{"formula": "CoAu2AgIn2", "sg": "R3m, no. 160", "xc": "HSE06", "calculated bandgap energy [eV]": 0.00}
{"formula": "C26H18N4Ni", "sg": "Cmc21", "case": "at 4.5 GPa", "xc": "HSE06", "calculated bandgap energy [eV]": 1.86}
{"formula": "MgPt5Pd2", "sg": "I4/mmm", "xc": "HSE06", "calculated bandgap energy [eV]": 0.00}
{"formula": "Sc4N2Te3", "sg": "Pnma, no. 62", "case": "ε_[100] = -1.5%, uniaxial", "xc": "HSE06", "calculated bandgap energy [eV]": 1.76}